Computed values

## hafnium nickel arsenide Hf$_{3}$Ni$_{3}$As$_{4}$ [I$\bar{4}$3d], temperature: 300 K
r2SCAN results
cubic-to-harmonic force ratio in percent at classical thermal displacements: 15
percentage of the inverse lifetime of heat-carrying phonons due to four-phonon collisions: 6
percentage of κ$_{lat}$ carried by phonon coherences: 8

## Ba$_{5}$Zn$_{2}$B$_{4}$O$_{12}$F$_{2}$ [C2/c], CB electrons
r2SCAN + SOC results
S (300 K, doping 1e+18 cm⁻³): -427 uV/K
S (300 K, doping 1e+19 cm⁻³): -235 uV/K
S (300 K, doping 1e+20 cm⁻³): -82 uV/K

## MnGaAlO4 [Cmcm], at 600 K
r2SCAN+U results
median group velocity v$_{g}$ of the heat carriers in the direction of maximum thermal conductivity: 3.5 km/s
median lifetime of the phonons responsible for heat conduction along the easiest heat-flow direction: 3.3 ps

## TaCu$_{3}$TeSe$_{2}$S [Cm], valence-band holes
HSE06 + SOC results
S (900 K, doping 1e+18 cm⁻³): 609 uV/K
S (900 K, doping 1e+19 cm⁻³): 413 uV/K
S (900 K, doping 1e+20 cm⁻³): 236 uV/K
S (900 K, doping 1e+21 cm⁻³): 120 uV/K

## copper zinc tin sulfide Cu$_{2}$ZnSnS$_{4}$ [I$\bar{4}$]
r2SCAN results
elastic compliance sum S$_{11}$ + S$_{12}$ at 0 K: 11.7 1/TPa
S$_{13}$ at 0 K: -7.22 1/TPa
S$_{33}$ at 0 K: 18.7 1/TPa

## AgNiPd2O6 [C2/m]
r2SCAN+U results
centroid of the phonon DOS: 364 cm-1
Debye temp. (from avg. phonon frequency): 699 K
maximum phonon gap width Δω$_{max}$: 31 cm-1
phonon zero-point energy E$_{ZP}$: 67.8 meV/atom
c$_{v}$ at 298 K: 0.396 J g⁻¹ K⁻¹

## defect chalcopyrite HgIn2Te4 [I-4]
r2SCAN+rVV10 results
one-dimensional rms displacement of Hg atoms at 298 K: 0.161 Å
one-dimensional rms displacement of In atoms at 298 K: 0.134 Å
one-dimensional rms displacement of Te atoms at 298 K: 0.129 Å

## sodium aluminum telluride NaAlTe$_{2}$ [I4/mcm]
r2SCAN+rVV10 results
Al–Te nearest-neighbor distance: 2.64 Å
NN Na–Na separation: 3.41 Å

## strontium palladium fluoride SrPdF$_{4}$ [I4/mcm], temperature: 300 K
r2SCAN results
wavenumber below which vibrational modes carry 50% of the heat current: 48 cm-1
wavenumber below which vibrational modes carry 90% of the heat current: 120 cm-1

## Ba3Hf2Se7 [I4/mmm]
HSE06 + SOC results
undoped Seebeck coefficient at 600 K in the density-of-states scattering model: -799 uV/K
undoped Seebeck coefficient at 900 K in the density-of-states scattering model: -566 uV/K

## SmOBr [P4/nmm]
r2SCAN+rVV10 results
vibrational free energy at 50 K: 42 meV/atom
vibrational free energy at 100 K: 38 meV/atom
vibrational free energy at 200 K: 20 meV/atom
vibrational free energy at 298 K: -8 meV/atom
vibrational free energy at 600 K: -133 meV/atom
vibrational free energy at 1000 K: -357 meV/atom

## barium platinum oxide Ba$_{3}$PtO$_{5}$ [P4/mbm]
r2SCAN results
remark: has imaginary modes; may be too low, without LO-TO splitting
phonon cut-off frequency ν$_{max}$: 666 cm-1